First-principles data

r²SCAN predicts that an In atom (bonded to 5 O; 2.62 Å from the defect) at an O vacancy (charge +2; the missing O was bonded to 2 In and 1 Ga; nearest metals In at 2.2 Å, Ga at 2.3 Å, In at 2.6 Å, In at 3.0 Å and Ga at 3.4 Å) in amorphous indium gallium zinc oxide with an atomic ratio of In:Ga:Zn = 3:2:1 (remark: not checked against measurements; a learned potential made the glass; without the cell's charged background, about 0.2 eV higher per unit of positive charge; with the core hole its sign may differ) has an initial-state ΔBE(In 1s) vs. the In mean in the defect-free film of 0.39 eV and an initial-state In 1s core-level binding energy shift relative to the same atom in the defect-free structure of 0.45 eV.
HSE06 on r2SCAN geometries gives an O atom (of a hydroxyl; neighbours Ga at 1.91 Å (which has 5 O), Ga at 2.03 Å (5 O), In at 2.63 Å (7 O); H at 0.985 Å; 0.99 Å from the defect) at interstitial H (charge -1; as a hydroxyl; nearest metals Ga at 2.5 Å, Ga at 2.5 Å, Ga at 2.5 Å, In at 2.5 Å and Ga at 3.1 Å) in indium gallium oxide (amorphous, 1 In per 1 Ga) (remark: such values missed their lab check; a learned potential made the glass; metals trap two of the electrons, and in HSE06 such forms are almost never as stable as charge +1; includes a lasting rearrangement of the glass) a ¹⁷O quadrupolar coupling constant C_Q of -4.98 MHz and an EFG asymmetry parameter η of 0.76.
harmonic transition-state theory on optB88-vdW//rev-vdW-DF2 gives scission of surface-bound Ti(NH)F into surface-bound TiF and NH on the N/Ti termination of TiN(100) (remark: the same calculation in rev-vdW-DF2 missed its lab check on barriers) a log10 of the forward rate coefficient in s⁻¹ at 200 °C of -16.0, a log10 of the forward rate coefficient in s⁻¹ at 300 °C of -10.9, a log10 of the forward rate coefficient in s⁻¹ at 400 °C of -7.3 and a log10 of the reverse reaction rate per site in s⁻¹ at unit coverages and 300 °C of 9.1.
binary-encounter-Bethe (BEB) theory on Hartree-Fock orbitals with an ωB97M-V threshold gives gaseous Mo(NtBu)F2 (name: (tert-butylimido)difluoromolybdenum) (remark: not checked against measurements; Hartree-Fock's electronic state may differ from DFT's) a peak electron-impact total ionization cross section (TICS) of 17.3 Å² and an electron energy at which the ionization cross section peaks of 88 eV.